First-principles data

Crystal, Symmetry, Theory, Formation energy [eV per atom], lab value
tetragonal tungsten(VI) oxide, "P4/nmm, No. 129", DFT-PBEsol, -2.21, "WO3 (P21/c): formation enthalpy = -200.84 kcal/mol (298 K, yellow form)"